First-principles data

the Ge(001)–LuSi interface was studied in r2SCAN with HSE06 band edges, where its electron barrier equals 0.350 eV and its hole barrier equals 0.302 eV.
Within r2SCAN+rVV10, pyrite-type PtAs2(100) on top of monoclinic Ga2O3(100) is found to have a work of separation of 0.378 J/m², a shortest distance across of 1.84 Å and an interface dipole of 0.0410 eV.